Simulation summary

C2 Si1 Zr1 in P6$_3$mc, #186 by DFT (PBEsol) => enthalpy of formation 0.00 eV per atom
Al2 C4 Mo3 W3 in P3m1, #156 by hybrid DFT (HSE06) => theoretical E$_g$ 0.00 eV
NaSrHgBi in F-43m by DFT (PBEsol) => min. optical phonon freq. at Γ (imag. as negative) 43.66 cm-1
Hf1 S2 Sn1 Te2 in P3m1, #156 by hybrid DFT (HSE06) (remark: doubtful: it includes the strain energy of another functional's geometry) => enthalpy of formation -0.53 eV per atom
BaV2F6 in P-31m by DFT (PBEsol) (remark: not the ground state) => mean atomic volume 15.9 Å3/atom
CdPb3S3Se in R3m by r²SCAN+rVV10+SOC => CBM effective mass 0.28 mₑ
GaAlNAs in R3m, +1.2% shear strain between [0001] and [11-20] by AM05 => DOS within ~0.2 eV of E$_F$ 0.159 states/eV per atom, average electron speed at the Fermi level 5.162 10⁵ m/s
S4 V1 Zr1 in P2/m, #10 by r²SCAN+D3(BJ) => DOS within ~0.4 eV of E$_F$ 0.413 states/eV per atom, degree of spin polarisation around E$_F$ 85.40 %, maximum phonon frequency at Γ (simulation cell) 350.5 cm-1, highest spin moment of any atom 1.180 μB
FeCo2Ga4 in I4/mmm by hybrid DFT (HSE06) (remark: doubtful) => mean atomic volume 13.4 Å3/atom
Nb1 S3 Te1 W1 in P3m1, #156 by rVV10 => enthalpy of formation -0.78 eV per atom
Se4 Sn2 Te2 Zr1 in P3m1, #156, +1.5% biaxial strain in the (0001) plane by r²SCAN+rVV10 => DOS within ~0.2 eV of E$_F$ 0.102 states/eV per atom
AgYSSe in R3m by MACE-MPA-0 (machine-learned potential) => mean atomic volume 23.2 Å3/atom
Cu1 K5 O2 Te1 in P4/mmm, #123 by DFT (r2SCAN) => min. optical phonon freq. at Γ (imag. as negative) 70.96 cm-1, average lattice thermal conductivity at room temperature 1.690 W m⁻¹ K⁻¹, κ$_L$ (⊥ c, 300 K) 1.755 W m⁻¹ K⁻¹, κ$_L$ along the c axis at room temperature 1.559 W m⁻¹ K⁻¹, mean phonon thermal conductivity κ$_{ph}$ at room temperature, excluding phonon-isotope scattering 1.701 W m⁻¹ K⁻¹
In5NAs4 in R3m by DFT (r2SCAN) (remark: without LO-TO splitting) => maximum zone-center phonon frequency (no LO-TO splitting) 496 cm-1
Ta4Nb in P-1 by hybrid DFT (HSE06) => theoretical E$_g$ 0.00 eV
Cd1 K2 S4 Sn1 in C2, #5, -0.8% uniaxial strain along [010] by DFT (PBEsol) (remark: without LO-TO splitting) => maximum zone-center phonon frequency (no LO-TO splitting) 346 cm-1
Co1 Ir1 Mg1 Zr1 in F$\bar{4}$3m, #216, -1.5% biaxial strain in the (110) plane by DFT (PBEsol) (remark: without LO-TO splitting) => maximum zone-center phonon frequency (no LO-TO splitting) 330 cm-1
Ge3 P4 in P$\bar{4}$3m, #215 by DFT (PBEsol) => mean atomic volume 19.7 Å3/atom
Ca1 N1 Sc3 in Pm$\bar{3}$m, #221 by hybrid DFT (HSE06) => theoretical E$_g$ 0.00 eV
Hf4 S3 Se2 Te3 in P3m1, #156 by rVV10 => mean atomic volume 26.4 Å3/atom
SrCO3 in R3m, +2% uniaxial strain along [1-100] by BEEF-vdW => energy difference ΔE with respect to the unstrained lattice 1.561 meV per atom, uniaxial stress σ (positive in tension) 1.966 GPa
AgCuAl6 in Fm-3m by DFT (LDA) => min. optical phonon freq. at Γ (imag. as negative) 67.05 cm-1
C1 Mg1 Ta2 in P6$_3$/mmc, #194 by DFT (PBEsol) => theoretical E$_g$ 0.00 eV
NaK3S2 in P-4m2 by DFT (PBEsol) => static k value 7.4
Ag1 La1 Mg1 Na1 in F$\bar{4}$3m, #216 by DFT (PBEsol) (remark: without LO-TO splitting) => maximum zone-center phonon frequency (no LO-TO splitting) 198 cm-1
Ag1 Au1 Sn4 in P2/m, #10 by DFT (PBEsol) => bulk modulus B 71 GPa
ordered Sn$_{0.1}$Ge$_{0.3}$Si$_{0.6}$ in Imm2, #44 by DFT (LDA) => enthalpy of formation 0.05 eV per atom
Al2 As2 In1 P1 in Immm, #71, on the lattice of GaAl2PAs2 by DFT (r2SCAN) => DOS within ~0.2 eV of E$_F$ 0.317 states/eV per atom
L12 TiAl$_3$ in Pm$\bar{3}$m, #221, +1% biaxial strain in the (001) plane by LAK => DOS within ~0.2 eV of E$_F$ 0.552 states/eV per atom, average electron speed at the Fermi level 5.435 10⁵ m/s, energy difference ΔE with respect to the unstrained lattice 3.489 meV per atom, mean biaxial stress (tension positive) 2.567 GPa
Hf5 Mo1 in Cmmm, #65 by BEEF-vdW => mean atomic volume 21.2 Å3/atom
Ag1 Co3 Nb1 Ni1 in R3m, #160, +1.5% biaxial strain in the (0001) plane by CHGNet 0.3.0 (machine-learned potential) => mean atomic volume 13.0 Å3/atom
Ba2 H4 Pt1 in I4/mmm, #139, on the lattice of Sr2PtH4 by DFT (r2SCAN) => min. optical phonon freq. at Γ (imag. as negative) 82.27 cm-1